First-principles data

V_As–Cl pair near the Al2O3/In0.5Ga0.5As(001) heterointerface, cation-terminated substrate, 2.0 Å into the In0.5Ga0.5As from interface 1, the upper cation-terminated (001) face of In0.5Ga0.5As against Al2O3
functional: HISS
remark: one site in one model; one charge is only metastable; the same calculation in HSE06 missed its lab check
defect transition level (+2/+1) above EV of In0.5Ga0.5As: 1.05 eV